Simulation summary

[r2SCAN meta-GGA] V4WRu [P4/mmm], (101) surface, 11.3 Å film: density of states N(E) averaged over approximately E_F ± 0.2 eV = 0.797 states/eV per atom